* single Pd atom adsorbed at the B step edge (triangular microfacet) of Rh(111): transition-state theory on r2SCAN+rVV10 with PBEsol's prefactor (remark: this method missed its lab check on barriers; the slab's magnetism may be an artefact) terrace diffusion hop rate per path at 25 °C 5.8e+09 s⁻¹, terrace diffusion hop rate per path at 100 °C 1.8e+10 s⁻¹, terrace diffusion hop rate per path at 250 °C 6.7e+10 s⁻¹
* Pt monomer at an A step (square microfacet) on Ir(111): transition-state theory on r2SCAN+rVV10 (remark: this method missed its lab check on barriers) terrace diffusion hop rate per path at 25 °C 1.2e+07 s⁻¹, terrace diffusion hop rate per path at 100 °C 1.3e+08 s⁻¹, terrace diffusion hop rate per path at 250 °C 1.9e+09 s⁻¹, terrace diffusion hop rate per path at 400 °C 8.8e+09 s⁻¹
* Mn monomer at an A step (square microfacet) on Au(111): transition-state theory on PBEsol with r2SCAN+rVV10's prefactor (remark: the same calculation in r2SCAN+rVV10 missed its lab check on barriers; only a scale, as the barrier is under 3 kT) terrace diffusion hop rate per path at 100 °C 9e+10 s⁻¹, terrace diffusion hop rate per path at 250 °C 2e+11 s⁻¹, terrace diffusion hop rate per path at 400 °C 3.2e+11 s⁻¹
* Zr monomer at an A step (square microfacet) on Pt(111): transition-state theory on r2SCAN+rVV10 with PBEsol's prefactor (remark: this method missed its lab check on barriers; the adatom is metastable, as it's lower once it enters or rearranges the surface; the slab's magnetism may be an artefact; only a scale, as the barrier is under 3 kT) terrace diffusion hop rate per path at 400 °C 2.7e+11 s⁻¹
* single W atom adsorbed at the B step edge (triangular microfacet) of Cu(111): transition-state theory on RPBE with r2SCAN+rVV10's prefactor (remark: the same calculation in r2SCAN+rVV10 missed its lab check on barriers; the adatom is metastable, as it's lower once it enters or rearranges the surface; functionals disagree on its spin; only a scale, as the barrier is under 3 kT) terrace diffusion hop rate per path at 25 °C 3.3e+11 s⁻¹, terrace diffusion hop rate per path at 100 °C 4.1e+11 s⁻¹, terrace diffusion hop rate per path at 250 °C 5.3e+11 s⁻¹, terrace diffusion hop rate per path at 400 °C 6.1e+11 s⁻¹
* single Pt atom adsorbed at the B step edge (triangular microfacet) of Pd(111): transition-state theory on RPBE with PBEsol's prefactor (remark: the same calculation in r2SCAN+rVV10 missed its lab check on barriers; the adatom is metastable, as it's lower once it enters or rearranges the surface; the slab's magnetism may be an artefact) terrace diffusion hop rate per path at 25 °C 5.8e+09 s⁻¹, terrace diffusion hop rate per path at 100 °C 1.8e+10 s⁻¹, terrace diffusion hop rate per path at 250 °C 6.7e+10 s⁻¹
* single Al adatom at an Cu-substituted B-type step of Al(111), with every second edge atom replaced by Cu: transition-state theory on PBEsol with r2SCAN+rVV10's prefactor (remark: the same calculation in r2SCAN+rVV10 missed its lab check on barriers; the added element's arrangement is assumed) terrace diffusion hop rate per path at 25 °C 8.7e+09 s⁻¹, terrace diffusion hop rate per path at 100 °C 2.8e+10 s⁻¹, terrace diffusion hop rate per path at 250 °C 1.1e+11 s⁻¹
* Ru/Ag(100), single adatom at a close-packed step: transition-state theory on r2SCAN+rVV10 (remark: this method missed its lab check on barriers; the adatom is metastable, as it's lower once it enters or rearranges the surface) terrace diffusion hop rate per path at 25 °C 2.4 s⁻¹, terrace diffusion hop rate per path at 100 °C 670 s⁻¹, terrace diffusion hop rate per path at 250 °C 420000 s⁻¹, terrace diffusion hop rate per path at 400 °C 1.5e+07 s⁻¹
* Pt/W(110), single adatom at a close-packed step: transition-state theory on RPBE with r2SCAN+rVV10's prefactor (remark: the same calculation in r2SCAN+rVV10 missed its lab check on barriers) terrace diffusion hop rate per path at 25 °C 140 s⁻¹, terrace diffusion hop rate per path at 100 °C 13000 s⁻¹, terrace diffusion hop rate per path at 250 °C 2.3e+06 s⁻¹, terrace diffusion hop rate per path at 400 °C 3.9e+07 s⁻¹
* a single In adatom at a close-packed step of fcc Co(100): transition-state theory on r2SCAN+rVV10 with RPBE's prefactor (remark: this method missed its lab check on barriers; the program warned about an electronic state) terrace diffusion hop rate per path at 25 °C 2.9e+07 s⁻¹, terrace diffusion hop rate per path at 100 °C 2.6e+08 s⁻¹, terrace diffusion hop rate per path at 250 °C 3.4e+09 s⁻¹, terrace diffusion hop rate per path at 400 °C 1.4e+10 s⁻¹
* Hf/Nb(110), single adatom at a close-packed step: transition-state theory on PBEsol (remark: the same calculation in r2SCAN+rVV10 missed its lab check on barriers) terrace diffusion hop rate per path at 25 °C 2.2e+08 s⁻¹, terrace diffusion hop rate per path at 100 °C 1.2e+09 s⁻¹, terrace diffusion hop rate per path at 250 °C 8.2e+09 s⁻¹, terrace diffusion hop rate per path at 400 °C 2.4e+10 s⁻¹